DFT results

Calculations on Mg on Zn's site next to interstitial O in InGaZnO4 (space group P2/m) (Ga and Zn ordered in rows, charge +2, C1 symmetry, local vibrational mode: the only one) with r2SCAN meta-GGA (remark: its lab check passed, but had no case like this) yield a wave number within the harmonic approximation of 868 cm-1, a harmonic wavenumber after ¹⁶O → ¹⁸O isotopic substitution of the defect's oxygen of 840 cm-1 and a localized-mode frequency in the harmonic approximation with an O at 1.45 Å from the defect's O labeled as ¹⁸O rather than ¹⁶O of 855 cm-1. Calculations on a H–H defect pair (H_i–H_i) in wurtzite zinc(II) oxide (charge 0, C3v symmetry, local vibrational mode: the 2nd highest of 3, mainly a rattling of the whole H2 molecule, 2-fold degenerate) with RPBE at r2SCAN's lattice yield a wave number within the harmonic approximation of 931 cm-1. With rev-vdW-DF2, we obtain for the band of the antisymmetric Si-H stretch of SiH2 bonded to Cl and Ge (one mode per cell) at the reacting site after the step SiH2Cl2(g) → SiH2Cl* + Cl* (at two bonded surface atoms (bare Ge and bare Ge)) on otherwise H-covered Si(110) (1.3 nm² cell) (remark: the product may have lower forms) a wave number (harmonic) of 2174 cm-1. With r2SCAN+rVV10, we obtain for the band of the antisymmetric deformation of CH3 bonded to Ga (4 modes per cell) at the reacting site after the step O-H* + GaMe3 → O-GaMe2* + CH4 on low-cristobalite SiO2(101) (single-silanol coverage: 4.9 nm⁻²) (simulation cell of 1.6 nm²) (remark: such values missed their lab check in r2SCAN+rVV10; the product may have lower forms) a harmonic vibrational frequency (intensity-weighted average) of 1448 cm-1 and a harmonic vibrational frequency upon H-to-D isotopic substitution of 1046 cm-1. With RPBE at r2SCAN's lattice, we obtain for a H–F defect pair (H_i–F_i) in m-zirconium oxide (charge +1, C1 symmetry, local vibrational mode: the 2nd highest of 2, a bend or wag of H across its bond to O) a wave number within the harmonic approximation of 864 cm-1. With PBEsol at r2SCAN's lattice, we obtain for B on C's site next to F on C's site in 4H-SiC (space group P63mc) (4H polytype, charge +2, Cs symmetry, local vibrational mode: the highest of 2, mainly a stretch of Si-B) (remark: may lie within the host's longitudinal optical band) a wave number within the harmonic approximation of 971 cm-1. With rev-vdW-DF2, we obtain for the band of the S-H stretch of SH bonded to Zn (mixed with the S-H stretch of SH2 bonded to Zn; the higher in wavenumber of 2 such; one mode per cell) on H2S/zb-ZnS(110) (one molecule per top-layer Zn, 1/3 dissociated into SH and H) (simulation cell of 1.2 nm²) a wave number (harmonic) of 2544 cm-1. Calculations on the band of the skeletal bend at CH bonded to two C (mixed with the skeletal bend at C bonded to two C and N; the 2nd highest in wavenumber of 3 such; 2 modes per cell) at the reacting site after the step OH* + aniline → NHPh* + H2O on hydroxylated m-HfO2(-111) surface (OH coverage: 2.3 nm⁻² terminal, 2.3 nm⁻² bridging) (simulation cell of 1.3 nm²) with r2SCAN+rVV10 (remark: such values missed their lab check in r2SCAN+rVV10; the product may have lower forms) yield a harmonic vibrational frequency (intensity-weighted average) of 608 cm-1 and a harmonic vibrational frequency upon H-to-D isotopic substitution of 573 cm-1. With HSE06 at r2SCAN's lattice, we obtain for a Mg–C defect pair (Mg_Al–C_Al) in sapphire (aluminium oxide) (charge 0, C1 symmetry, local vibrational mode: the 2nd highest of 3) (remark: its lab check passed, but had no case like this) a wave number within the harmonic approximation of 1405 cm-1. With HSE06 at r2SCAN's lattice, we obtain for a H–La defect pair (H_i–La_Hf) in ordered Hf0.5Zr0.5O2 (space group No. 7) (polar orthorhombic phase, Hf and Zr in alternate (001) planes, charge 0, C1 symmetry, local vibrational mode: the 2nd highest of 2, a bend or wag of H across its bond to O) a wave number within the harmonic approximation of 976 cm-1. With r2SCAN meta-GGA, we obtain for Mg on Si's site next to Ti on Si's site in β-Si3N4 (space group P63/m) (charge -2, C1 symmetry, local vibrational mode: the highest of 4, mostly of atoms other than the defect's Mg) a wave number within the harmonic approximation of 1205 cm-1 and a harmonic wavenumber after ¹⁴N → ¹⁵N isotope substitution at an N site 1.94 Å from the defect Mg atom of 1175 cm-1. Calculations on an O–O defect pair (O_i–O_i) in bixbyite indium sesquioxide (space group No. 206) (charge 0, C1 symmetry, local vibrational mode: the 2nd highest of 2, mainly a stretch of O-O) with RPBE at r2SCAN's lattice (remark: its lab check passed, but had no case like this) yield a wave number within the harmonic approximation of 886 cm-1. Calculations on a H–vacancy defect pair (H_i–V_B) in h-boron nitride (space group No. 194) (at the measured lattice, charge 0, Cs symmetry, local vibrational mode: the only one, mainly a stretch of N-H) with GGA-PBEsol yield a wave number within the harmonic approximation of 3114 cm-1. Calculations on the band of the antisymmetric N-H stretch of weakly hydrogen-bonded NH2 bonded to Al (6 modes per cell) at the reacting site before the step N-H* + HfCl4 → N-HfCl3* + HCl on AlN(10-10) surface with each top-layer Al capped by one NH2 and each top-layer N by one H (simulation cell of 0.9 nm²) with GGA-PBEsol yield a harmonic vibrational frequency (intensity-weighted average) of 3467 cm-1. With r2SCAN meta-GGA, we obtain for a substitutional N impurity at the O site in cubic yttrium(III) oxide (space group No. 206) (charge -1, C1 symmetry, local vibrational mode: the only one) (remark: its lab check passed, but had no case like this) a wave number within the harmonic approximation of 657 cm-1 and a harmonic vibrational frequency with the defect's ¹⁴N replaced by ¹⁵N of 642 cm-1. With r2SCAN meta-GGA, we obtain for a H–O defect pair (H_i–O_As) in cubic aluminium arsenide (charge 0, Cs symmetry, local vibrational mode: the 8th highest of 10 found about its light atoms, in a phonon gap) (remark: its lab check passed, but had no case like this; further local modes may be missing) a wave number within the harmonic approximation of 250 cm-1 and a harmonic wavenumber after ¹⁶O → ¹⁸O isotopic substitution of the defect's oxygen of 248 cm-1. Calculations on the band of the bend of SiH bonded to two Ge and Si (4 modes per cell) at the reacting site before the step Si-H* + Hf(NMe2)4 → Si-Hf(NMe2)3* + HNMe2 on H/Si0.5Ge0.5(100)-(2×1) with two H per dimer (one on each atom) (simulation cell of 1.2 nm²) with r2SCAN+rVV10 (remark: one random arrangement of the alloy) yield a harmonic vibrational frequency (intensity-weighted average) of 616 cm-1 and a harmonic vibrational frequency upon H-to-D isotopic substitution of 457 cm-1. With PBEsol at r2SCAN's lattice, we obtain for a H–C defect pair (H_i–C_i) in diamond (carbon) (charge +1, Cs symmetry, local vibrational mode: the 2nd highest of 6 found about its light atoms) a wave number within the harmonic approximation of 1841 cm-1. With ωB97X-D3(BJ), we obtain for gaseous MnOCl2⁻ (quintet, anion of: dichlorooxomanganese) a harmonic vibrational frequency of mode 1 of 6 (ascending order) of 90 cm-1, a harmonic vibrational frequency of mode 2 of 6 (ascending order) of 94 cm-1, a harmonic vibrational frequency of mode 3 of 6 (ascending order) of 145 cm-1, a harmonic vibrational frequency of mode 4 of 6 (ascending order) of 294 cm-1, a harmonic vibrational frequency of mode 5 of 6 (ascending order) of 347 cm-1 and a harmonic vibrational frequency of mode 6 of 6 (ascending order) of 514 cm-1. Calculations on the band of the Mo-Cl stretch of Cl bonded to Mo (mixed with the skeletal bend at Mo bonded to Cl, Ge and two O; one mode per cell) at the reacting site after the step Ge-H* + MoO2Cl2 → Ge-MoO2Cl* + HCl on H/Ge(100)-(2×1) at 1 ML coverage (one H on each dimerized Ge) (simulation cell of 1.3 nm²) with GGA-PBEsol (remark: the product may have lower forms) yield a wave number (harmonic) of 427 cm-1.